Simulation summary

Q: What does DFT (LDA) give for neutral V_{Ca} in a sheet of CaPS₃ (40-atom cell) (remark: doubtful)?
A: The electron affinity χ is 6.84 eV.

Q: What does WC give for the (11-20) face of rhombohedral Mg₂STe (space group R3m) (6.4 Å film)?
A: The electron affinity χ is 3.28 eV.

Task: estimate the DFT (PBEsol) result for the (10-10) face of rhombohedral Br₂IK (space group R-3m) (9.1 Å film).
Answer: electron affinity χ 4.40 eV

Q: What does hybrid DFT (HSE06) give for the (11-20) surface of Cd4ZnSe5 (space group R3m) (8.5 Å film)?
A: The electron affinity χ is 3.98 eV.